Computed values

When W_{Hf}-Sc_{Hf} in baddeleyite-type HfO₂ (charge -1, spin 1, about C1 symmetry, nucleus: W with 7 O at 1.99 to 2.21 Å, part of the defect and with the most spin) is calculated with PBEsol on HSE06 geometries (remark: transition-metal guests' couplings missed their lab check; the orbital term is left out, and may be large; the isotropic part lacks core polarization), the axial ¹⁸³W hyperfine coupling b (A∥ = a + 2b) is 10.1 MHz.

When W on Hf's site in HfZrO4 (Pc) (polar orthorhombic phase, Hf and Zr in alternate (001) planes, charge -2, spin 1, about C1 symmetry, nucleus: W with 6 O at 2.07 to 2.28 Å and 1 Zr at 2.87 Å, part of the defect and with the most spin) is calculated with r2SCAN on HSE06 geometries (remark: transition-metal guests' couplings missed their lab check; this charge is never the stable one; the orbital term is left out, and may be large; the isotropic part lacks core polarization; in a test radical the isotropic part was over 25% off the all-electron value), the axial ¹⁸³W hyperfine coupling b (A∥ = a + 2b) is 5.55 MHz.

We ran DD-PBE0 on HSE06 geometries on W_{Zr} in monoclinic ZrO₂ (P2₁/c, no. 14) (charge +1, spin 1/2, about C1 symmetry, nucleus: W with 7 O at 1.91 to 2.24 Å, part of the defect and with the most spin) (remark: transition-metal guests' couplings missed their lab check; the orbital term is left out, and may be large; the isotropic part lacks core polarization) and found that its axial ¹⁸³W hyperfine coupling b (A∥ = a + 2b) is 35.8 MHz.